Sc2Ni2Zn (space group Immm), (010) surface, 10.2 Å film / DFT-PBEsol / surface energy 1.93 J/m²
cubic AlPt₃ (311), 7.0 Å film / DFT (LDA) (remark: doubtful: it includes the strain energy of another functional's geometry) / surface energy 2.34 J/m²
Sc₄C₂SSe (11-20) (space group P-6m2), 8.6 Å film / DFT-HSE06 (remark: doubtful: it includes the strain energy of another functional's geometry) / surface energy 1.66 J/m²
ZnHgMg₂Te₄ (11-20) (space group P3m1), 6.7 Å film / DFT-r2SCAN / surface energy 0.27 J/m²
HgCd₄S₃Se₂ (100) (space group Imm2), 8.4 Å film / TM (remark: doubtful: it includes the strain energy of another functional's geometry) / surface energy 0.36 J/m²
orthorhombic Cu₂GeSe₃ (010), 11.7 Å film / DFT-r2SCAN / surface energy 0.32 J/m²
RuMgO₄ (001) (space group P2₁/c), 7.5 Å film / DFT-r2SCAN / surface energy 1.20 J/m²
AlNiPdHf (10-10) (space group P-3m1), 10.8 Å film / DFT-HSE06 (remark: doubtful: it includes the strain energy of another functional's geometry) / surface energy 2.34 J/m²
Ru₃NbTa₂ (110) (space group P4/mmm), 6.4 Å film / DFT-r2SCAN / surface energy 2.46 J/m²
ZrAsS (100) (space group Immm), 7.2 Å film / DFT-HSE06 (remark: doubtful: it includes the strain energy of another functional's geometry) / surface energy 1.32 J/m²
Ta₂Si (100) (space group Pnma), 13.4 Å film / DFT-PBEsol / surface energy 3.46 J/m²
ScGe (101) (space group I4₁/amd), 7.6 Å film / PET-OMAD-S (machine-learned potential) / surface energy 1.48 J/m²
YP₅ (001) (space group P2₁/m), 10.3 Å film / PET-OMat-S+D3(BJ) (machine-learned potential) / surface energy 1.60 J/m²
Hg₂MgSe₃ (100) (space group Imm2), 10.8 Å film / SevenNet-0 (machine-learned potential) / surface energy 0.23 J/m²
AlIn₂Zr (100) (space group I4/mmm), 6.2 Å film / DFT-HSE06 (remark: doubtful: it includes the strain energy of another functional's geometry) / surface energy 1.40 J/m²
NiRuGeSi (001) (space group P2₁), 13.9 Å film / SevenNet-0 (machine-learned potential) / surface energy 1.05 J/m²
Ru₃TaTi₂ (010) (space group Cmmm), 13.0 Å film / DFT (LDA) (remark: doubtful: it includes the strain energy of another functional's geometry) / surface energy 2.74 J/m²
IrScO₄ (001) (space group P2₁/c), 3.5 Å film / DFT-HSE06 (remark: doubtful: it includes the strain energy of another functional's geometry) / surface energy 0.84 J/m²
Pd₃Hf (0001) (space group R-3m), 18.3 Å film / r2SCAN+D3(BJ) / surface energy 2.11 J/m²
Ga2Al3N5 (space group C2/m), (100) surface, 9.8 Å film / HSEsol (remark: doubtful: it includes the strain energy of another functional's geometry) / surface energy 2.03 J/m²
Al₃AuLa₃Si₂ (10-10) (space group P-62m), 18.7 Å film / mBEEF (remark: doubtful: it includes the strain energy of another functional's geometry) / surface energy 0.81 J/m²
Al₂AuPtCa (100) (space group P4/nmm), 8.6 Å film / PET-OMAD-S (machine-learned potential) / surface energy 1.06 J/m²
In₂CdCu₂Se₅ (010) (space group Cm), 4.1 Å film / WC (remark: doubtful: it includes the strain energy of another functional's geometry) / surface energy 0.43 J/m²
Ir₅MoV₄ (101) (space group P4/mmm), 10.8 Å film / DFT-PBEsol (remark: doubtful: the cells may differ in a second way, such as a distortion that only some of them made, so their differences needn't come from the stated change) / surface energy 3.15 J/m²